Calculated properties

NbVO5 (space group P21/m, No. 11) / CHGNet 0.3.0+D3(BJ) (machine-learned potential) / V/N: 11.7 Å³ per atom
W4GaC2As (space group P-6m2, No. 187) / PBEsol / V/N: 13.2 Å³ per atom